DFT results

Crystal & Symmetry & System & Functional & Net moment [μB per atom] \\
\hline
RuCo2GeSi2 & Amm2 & +2% uniaxial strain along [001], other dimensions held & DFT (r2SCAN) & 0.3 \\
Fe7Co & Fm-3m & - & OFR2 & 2.5 \\
CoAl2 & I4/mmm & at the lattice parameters of RuAl2 & hybrid DFT (HSE06) & 0.3 \\
MnFe3 & Fm-3m & - & hybrid DFT (HSE06) & 2.9 \\